Calculated properties

According to r²SCAN+D3(BJ), IrIn$_6$ in P4/mmm has an average volume per atom of 23.6 A^3/atom.
According to PET-OMAD-S (machine-learned potential), KPbIrH$_6$ in P3m1 has a ΔH$_f$ of -0.19 eV/atom.